DFT results

| compound | system | theory | remark | result |
|---|---|---|---|---|
| bare TiN(100) | surface Ti atom (bonded to 5 N, and to O of the adsorbate; 0.3 Å above the adsorbate-free surface's top heavy atom) beside intact adsorbed MoOCl4, coverage 0.86 per nm² | r2SCAN on r2SCAN+rVV10 geometries | partly dissociated, with a bond stretched by over 18%; may be in another magnetic state; may include a change of magnetic state | Bader charge of Ti with the core hole (hole charge included) 1.62 e; local spin moment of Ti in the presence of the core hole -1.55 μB |
| pristine anatase TiO2(101) | surface Ti atom (bonded to 5 O, and to F of the adsorbate; 0.8 Å below the adsorbate-free surface's top heavy atom) beside intact adsorbed hexafluoroacetylacetone (enol), coverage 0.86 per nm² | r2SCAN on r2SCAN+rVV10 geometries | at best metastable, as a reacted form is lower; less sure, as electrons probably drifted into a level that the hole pulls down | Bader charge of Ti with the core hole (hole charge included) 2.07 e |